compound; space group; system; theory; remark; result; measured
AlGa₇Ge₄O₂₀; P2, #3; -; OFR2; doubtful: it includes the strain energy of another functional's geometry; E_form -1.93 eV/atom; -
SrFeCoSi₂; I4̄m2, #119; -; GGA-PBEsol; -; atomic volume 16.1 Å³ per atom; -
LiScNiSi; F4̄3m, #216; neutral V_Ni, 32-atom cell; vdW-DF2; -; "theoretical max. energy gap near E_F 0.262 eV; theoretical HOMO-LUMO energy gap ΔE_HL 0.262 eV"; -
LiSrP; P4/nmm, #129; neutral V_Sr, 24-atom cell, from the pure elements; r2SCAN+D3(BJ)-ATM; -; formation energy 4.31 eV; -
CaY₂O₂; I4/mmm, #139; -; SevenNet-0 (machine-learned potential); doubtful: it relaxed to a cell whose proportions differ from the given one's by over 8%; lowest ω_opt(Γ) (< 0 if imaginary) 74.32 1/cm; -
AlN; Fm-3m; -; r²SCAN; -; cell length a 4.034 Å; a = 4.05 Å (rock-salt)
AuCu7Sn8; P-3m1; neutral Sn vacancy (site 3 of 4), 48-atom cell; r²SCAN; -; electronic density of states near the Fermi level (within about 0.4 eV) 0.326 states/eV per atom; -
MgZr₃Ti₂; P4/mmm, #123; neutral Zr_Mg, 24-atom cell, from the pure elements; GGA-PBEsol; -; formation energy 0.73 eV; -
Al₂O₃; Pbcn, #60; P_O (site 1 of 2), 1 in 24; SCAN+rVV10; -; "total spin moment per cell 1 Bohr magnetons; max. atomic spin moment m_s 0.316 Bohr magnetons"; -
In₃Au₄Sb₃Bi₂; Cm, #8; neutral Sb_In (site 1 of 3), 36-atom cell, from the pure elements; PET-OMat-S (machine-learned potential); doubtful; formation energy 0.52 eV; -
TiNb₂Si₆; C222, #21; (001) surface plane, 6.6 Å film; PET-OMat-S (machine-learned potential); -; surface energy per unit area 1.87 J/m²; -
VPdS₂; P6̄m2, #187; (112̄0) surface plane, 9.2 Å film; LDA; -; work function φ 4.81 eV; -
lacunar spinel V₄GaSe₈; F4̄3m, #216; Fe_V, 6.25% Fe; HSEsol; -; "total spin moment per cell 21 Bohr magnetons; max. atomic spin moment m_s 1.764 Bohr magnetons"; -
Zr₃GeO₈; I4̄2m, #121; Fe_Ge, 1 in 4; r2SCANh; -; "theoretical max. energy gap near E_F 1.886 eV; theoretical HOMO-LUMO energy gap ΔE_HL 1.886 eV; total spin moment per cell 4 Bohr magnetons; max. atomic spin moment m_s 3.301 Bohr magnetons"; -
Sc7Si2Te2; Imm2; In substituting for Si, 1 in 6; r2SCAN+D3(BJ)-ATM+SOC; doubtful: it includes the strain energy of another functional's geometry; energy of substitution 1.04 eV; -
YScMn₂CSi₂; Cm, #8; (010) surface plane, 9.2 Å film; r²SCAN; doubtful: two programs disagree under PBEsol; max. atomic spin moment m_s 2.869 Bohr magnetons; -